Crystal & Symmetry & System & Theory & Result \\
\hline
FeNi$_3$Al$_4$ intermetallic & P4/mmm, No. 123 & -2.4% biaxial strain in the (100) plane & PET-OMAD-S (machine-learned potential) & lowest zone-centre optic mode frequency (negative when imaginary) 125.9 1/cm \\
HfAgZn & P-6m2 & - & SevenNet-0 (machine-learned potential) & lowest zone-centre optic mode frequency (negative when imaginary) 60.05 1/cm \\
MgBeZnSe3 & P3m1 & +1.2% shear strain between [1-100] and [0001] & PBEsol & lowest zone-centre optic mode frequency (negative when imaginary) 43.69 1/cm; mean high-frequency relative permittivity 6.037; n$_{avg}$ (long-wavelength limit, mean over directions) 2.457 \\
ZnPSe & Pmn2$_1$, No. 31 & - & MACE-MPA-0 (machine-learned potential) & lowest zone-centre optic mode frequency (negative when imaginary) 51.90 1/cm \\
HfPtO4 & I41md & - & HSEsol & lowest zone-centre optic mode frequency (negative when imaginary) 92.18 1/cm \\
SiGe & C2/m, No. 12 & - & PBEsol & lowest zone-centre optic mode frequency (negative when imaginary) 72.51 1/cm; orientation-averaged phonon thermal conductivity at 300 K 48.52 W/(m K); average lattice thermal conductivity of the isotopically pure crystal at 300 K 54.57 W/(m K) \\
Na$_3$HF$_2$ & P-3m1, No. 164 & - & HSE06 & lowest zone-centre optic mode frequency (negative when imaginary) 114.9 1/cm \\
LaLiSTe & R-3m & - & BEEF-vdW & lowest zone-centre optic mode frequency (negative when imaginary) -147.0 1/cm \\